Task: estimate the PET-OMat-S (machine-learned potential) result for trigonal CoCuAl (P3m1).
Answer: lowest optical phonon at the zone centre (negative if imaginary) 112.1 cm⁻¹

Q: What does PET-MAD-S 1.6 (machine-learned potential) give for monoclinic Sr$_{2}$ZrCN$_{4}$ (C2/m)?
A: The lowest optical phonon at the zone centre (negative if imaginary) is -951.4 cm⁻¹.

Q: What does PET-OMat-S (machine-learned potential) give for orthorhombic ordered Hf$_{0.5}$Ti$_{0.5}$TaO$_{4}$ (Cmm2)?
A: The lowest optical phonon at the zone centre (negative if imaginary) is 84.93 cm⁻¹.

Task: estimate the PBEsol result for a sheet of ZrS2 (+1% biaxial strain in its plane).
Answer: lowest optical phonon at the zone centre (negative if imaginary) 156.7 cm⁻¹

Q: What does PBE give for half-Heusler TiCoAs (P = 5 GPa)?
A: The lowest optical phonon at the zone centre (negative if imaginary) is 259.8 cm⁻¹.

Q: What does PET-MAD-S 1.6 (machine-learned potential) give for cubic InN (+2% biaxial strain parallel to (111))?
A: The lowest optical phonon at the zone centre (negative if imaginary) is 434.9 cm⁻¹.

Q: What does PET-MAD-S 1.6 (machine-learned potential) give for trigonal Ag$_{3}$Bi$_{2}$ScSe$_{6}$ (P-3m1)?
A: The lowest optical phonon at the zone centre (negative if imaginary) is 15.71 cm⁻¹.

Task: estimate the Tersoff (force field) result for cubic ordered Si$_{0.625}$Ge$_{0.375}$ (P-43m) (-2.25% uniaxial strain parallel to [110]).
Answer: lowest optical phonon at the zone centre (negative if imaginary) 174.7 cm⁻¹

Task: estimate the PBE+D3(BJ) result for Zr2SSe3 (P3m1).
Answer: lowest optical phonon at the zone centre (negative if imaginary) 29.66 cm⁻¹

Task: estimate the PBEsol result for trigonal ordered AlAs$_{0.5}$Sb$_{0.5}$ (P3m1) (-1% biaxial strain parallel to (0001)).
Answer: lowest optical phonon at the zone centre (negative if imaginary) 33.30 cm⁻¹

Task: estimate the SevenNet-0 (machine-learned potential) result for rhombohedral TiTaW$_{2}$Mo$_{4}$ (R-3m).
Answer: lowest optical phonon at the zone centre (negative if imaginary) 74.53 cm⁻¹

Task: estimate the LDA result for wurtzite CdTe (P63mc) (+1% biaxial strain in the (0001) plane).
Answer: lowest optical phonon at the zone centre (negative if imaginary) 28.44 cm⁻¹

Task: estimate the PBE result for gamma''-FeN (+1.5% biaxial strain parallel to (001), zero out-of-plane strain).
Answer: lowest optical phonon at the zone centre (negative if imaginary) 599.2 cm⁻¹

Task: estimate the PBEsol result for Ba2MnVO6 (P4/mmm).
Answer: lowest optical phonon at the zone centre (negative if imaginary) -177.6 cm⁻¹

Q: What does LDA give for CdS (P63mc) (on the lattice of CdSe)?
A: The lowest optical phonon at the zone centre (negative if imaginary) is 50.47 cm⁻¹.

Task: estimate the PBE result for trigonal ordered Cd$_{0.5}$Hg$_{0.5}$S$_{0.5}$Te$_{0.5}$ (P3m1) (+1.6% biaxial strain parallel to (0001)).
Answer: lowest optical phonon at the zone centre (negative if imaginary) 21.72 cm⁻¹